HSE06+SOC predicts that silver mercury indium telluride (AgHg2InTe4) (I-42m) has a me* of 0.04 m_0.
r2SCAN+rVV10 predicts that KCuPu2Cl8 (P-1) has a me* of 16.00 m_0.
r2SCAN+rVV10 predicts that C12H8Cl2N2Pb (C2/c) has a me* of 1.80 m_0.
r2SCAN+U gives lead titanium fluoride (PbTiF5) (C2/c) a me* of 33.00 m_0.